Calculated properties

Sn2CuLiCl6 (R3, No. 146)
functional: r2SCAN+rVV10 shifted to the HSE06 gap
refractive index at 589 nm (E ⊥ c): 2.09
refractive index at 589 nm for light polarized along c: 2.01

Cu2Mg7O9 (P-1)
functional: r2SCAN shifted to the HSE06 gap
n(589 nm) at 38° from the a axis: 1.74
n(589 nm) at 52° from the a axis: 1.86
refractive index at 589 nm at 37° to the c axis: 2.00

vaterite calcium carbonate (C2/c, No. 15)
functional: r2SCAN shifted to the HSE06 gap
n(589 nm) at 4° from the a axis: 1.59
refractive index nb at 589 nm: 1.59
589 nm index of refraction with vibration direction nearly normal to (001): 1.69
measured: CaCO3 (calcite, R-3c): refractive index = 1.66 (in the basal plane, visible light)

RbK2TiCl6 (P1)
functional: r2SCAN+U+rVV10 shifted to the HSE06 gap
refractive index at 589 nm for light polarized at 68° to b: 1.66
refractive index at 589 nm at 26° to the c axis: 1.67
n(589 nm) at 27° from the a axis: 1.68

ZnCdGe2P4 (I-4, No. 82)
functional: r2SCAN shifted to the HSE06 gap
refractive index at 589 nm (E ⊥ c): 3.69
refractive index at 589 nm for light polarized along c: 3.77

C4H7ON (P-1, No. 2)
functional: r2SCAN+rVV10 shifted to the HSE06 gap
refractive index at 589 nm at 22° to the c axis: 1.54
n(589 nm) at 38° from the a axis: 1.64
refractive index at 589 nm nearly normal to the ac plane: 1.74

Li4AlRuO6 (C2)
functional: r2SCAN shifted to the HSE06 gap
refractive index n for 589 nm light polarised normal to (001): 2.12
refractive index at 589 nm for light polarized at 19° to b: 2.27
n(589 nm) at 19° from the a axis: 2.33

AlCeBaS4 (P2_1/m, No. 11)
functional: r2SCAN+rVV10 shifted to the HSE06 gap
refractive index at 589 nm for light polarized at 20° to b: 2.20
n(589 nm) at 48° from the a axis: 2.20
refractive index at 589 nm at 29° to the c axis: 2.24

BiLa2K3S6 (C2/m, No. 12)
functional: r2SCAN+rVV10 shifted to the HSE06 gap
refractive index n for 589 nm light polarised normal to (001): 2.32
refractive index along the a axis at 589 nm: 2.52
refractive index nb at 589 nm: 2.52

MgLa2S4 (I-42d, No. 122)
functional: r2SCAN shifted to the HSE06 gap
refractive index at 589 nm (E ⊥ c): 2.68
refractive index at 589 nm for light polarized along c: 2.72

BiSbTe3 (P2_1/m, No. 11)
functional: r2SCAN+rVV10 shifted to the HSE06 gap
refractive index nb at 589 nm: 5.18
RI (589 nm, ⊥ bc plane): 5.36
refractive index at 589 nm for light polarized along c: 6.38

Pt2Ag3LiO6 (C2/m, No. 12)
functional: r2SCAN shifted to the HSE06 gap
refractive index at 589 nm at 8° to the c axis: 2.81
589 nm index of refraction with vibration direction approximately normal to (100): 2.88
refractive index nb at 589 nm: 2.88